Simulation summary

compound, system, theory, remark, binding energy (positive if bound) relative to interstitial F 5.2 Å into the amorphous Al2O3 (Fermi level at the VBM of β-Ga2O3) [eV], binding energy (positive if bound) relative to interstitial F 5.2 Å into the amorphous Al2O3 (Fermi level at mid-gap of β-Ga2O3) [eV], binding energy (positive if bound) relative to interstitial F 5.2 Å into the amorphous Al2O3 (Fermi level at the CBM of β-Ga2O3) [eV]
V_O–F complex near the a-Al₂O₃/β-Ga₂O₃(2̄01) interface, 5.0 angstroms inside the Al₂O₃ (amorphous) from interface 1, HSE06, one site in one model; a lower structure may be missing; not checked against measurements, 2.47, 2.47, 2.47